Calculated properties

Task: estimate the r²SCAN result for half-Heusler ZrNiSn in #216 (remark: no self-trapped carrier was found).
Answer: self-trapping energy E$_{ST}$ for electrons 0.00 eV and energy gain from electron self-localization on a metal or metalloid atom 0.00 eV

Q: What does r²SCAN give for KNbO$_{3}$ in #148?
A: The self-trapping energy E$_{ST}$ for electrons is 0.65 eV, the energy of the self-trapped electron level below the conduction band edge is 1.56 eV and the Nb-site electron polaron level below the conduction band edge is 1.56 eV.